Simulation summary

[HSE] Al2Ga3InN6 (C222), neutral interstitial gallium, 24-atom supercell, referenced to the pure elements (remark: doubtful: it includes the strain energy of another functional's geometry): formation enthalpy = 8.44 eV
[r²SCAN] K2Bi8Se13 (P-1), I substituting for Se (site 4 of 7), 1 in 26: a = 4.266 angstrom, unit cell dimension b = 12.37 angstrom, c lattice constant = 13.86 angstrom, average nearest-neighbor distance at the 3-coordinate dopant site = 3.213 angstrom, relative change in volume per atom = 2.129 %